Simulation summary

Formula	Symmetry	Case	Functional	Remark	Result
NaCu3ZrTe2S2	Cmm2, orthorhombic	-	mBJ	-	directional harmonic mean hole mass ⟨1/mh*⟩⁻¹ 0.695 m0
CdSnS2	P4/mmm	neutral Sn vacancy, 32-atom cell, from the pure elements	PET-OMat-S (machine-learned potential)	doubtful: it includes the strain energy of another functional's geometry	defect formation energy 0.07 eV
Ag2TeI4	I4/m	(100) surface, 16.0 Å film	PBEsol	-	electron affinity χ 4.98 eV
LaAuO3	P21/m	Mg substituting for Au, 1 in 6	r2SCAN	-	ΔE_sub -3.18 eV
Sc4SnSbTe2	P2/m, monoclinic	-	HSE06	-	average DOS within approximately ±0.4 eV of the Fermi level 0.279 states/eV per atom
NiPtTe10	C2/m, monoclinic	-	HSE06	-	average DOS within approximately ±0.4 eV of the Fermi level 0.297 states/eV per atom
Pb2CdSTe2(11-20)	P-3m1, trigonal	4.3 Å film	PBEsol	-	IP 4.99 eV
La3SeO3	R-3, rhombohedral	neutral native La interstitial, 28-atom cell	PBEsol	doubtful: the cell isn't fully relaxed	cell spin magnetic moment 1.01 μ_B; maximum site-projected spin moment 0.061 μ_B